First-principles data

crystal & symmetry & case & method & remark & result & experiment \\
\hline
CaBe$_2$As$_2$ & P-3m1, no. 164 & - & r2SCAN+D3(BJ) & - & m$_h$* (harmonic average over directions) 0.230 m0 & - \\
CsSnAs & P6$_3$mc, no. 186 & - & DFT-LDA & - & m$_h$* (harmonic average over directions) 0.210 m0; Voigt–Reuss–Hill shear modulus 18.17 GPa; isotropic Young's modulus in the Voigt–Reuss–Hill (VRH) scheme 45.62 GPa; stiffness matrix element C11 53.08 GPa; stiffness matrix element C12 20.94 GPa & - \\
cubic BaF$_2$ & - & at 5 GPa & LAK & doubtful & m$_h$* (harmonic average over directions) 3.364 m0 & - \\
2H-SnS$_2$ & - & - & PBEsol+D3(BJ) & - & m$_h$* (harmonic average over directions) 0.440 m0 & - \\
CuAu-ordered InGaP2 & P-4m2 & +1% biaxial strain in the (001) plane & DFT (PBE) & - & m$_h$* (harmonic average over directions) 0.167 m0 & - \\
ZnSiO$_3$ & R-3c, no. 167 & - & DFT (PBEsol) & - & m$_h$* (harmonic average over directions) 1.666 m0; Voigt–Reuss–Hill shear modulus 41.51 GPa; isotropic Young's modulus in the Voigt–Reuss–Hill (VRH) scheme 112.2 GPa; stiffness matrix element C11 250.6 GPa; stiffness matrix element C12 133.5 GPa & - \\
calcite CaCO$_3$ & R-3c, no. 167 & uniaxially strained by -1.5% along [0001] & DFT (PBEsol) & - & m$_h$* (harmonic average over directions) 2.461 m0; energy difference ΔE with respect to the unstrained lattice 0.592 meV/atom; axial stress under uniaxial loading (tensile positive) -0.798 GPa & - \\
InAl$_2$As$_3$ & I-4m2, no. 119 & - & DFT (PBEsol) & - & m$_h$* (harmonic average over directions) 0.157 m0 & - \\
Na$_3$AgBr$_4$ & Pm-3m, no. 221 & - & AM05 & doubtful & m$_h$* (harmonic average over directions) 0.572 m0 & - \\
zinc blende GaP & - & at 2 GPa & DFT-LDA & - & m$_h$* (harmonic average over directions) 0.209 m0 & GaP (F-43m) at ambient pressure: hole mass 0.6 m_e (weighted average) \\
delafossite CuRhO2 & R-3m & - & AM05 & - & m$_h$* (harmonic average over directions) 1.947 m0 & - \\
ScAl$_2$GaN$_4$ & R-3m, no. 166 & - & AM05 & - & m$_h$* (harmonic average over directions) 0.679 m0 & - \\